Formula & Case & Method & Remark & Result \\
\hline
baddeleyite-type hafnium oxide & lanthanum–tin complex (La_Hf–Sn_Hf), net charge -1 e & r2SCAN meta-GGA & such values missed their lab check, which had only other elements & initial-state Hf 4f BE shift vs. pristine bulk (one atom, 2.9 Å from defect center) -0.44 eV; initial-state Hf 4f BE shift vs. pristine bulk (one atom, 3.1 Å from defect center) -0.24 eV; initial-state Hf 4f BE shift vs. pristine bulk (one atom, 4.6 Å from defect center) -0.36 eV \\
adsorbate-free α-quartz SiO2(0001) slab capped by siloxane linkages & reaction AlMe3 → AlMe2* + Me* (dissociative adsorption), in-plane supercell area of 1.44 nm² & HSE06-D3(BJ)//r²SCAN+rVV10 with a ωB97M-V cluster correction & r2SCAN+rVV10 missed its lab check on barriers; may be largely strain & Ea (from the adsorbed state) 2.15 eV; energy of the transition state with respect to the infinitely separated reactants 1.50 eV; effective barrier (largest climb from any state to a later one along the reaction path) 2.15 eV \\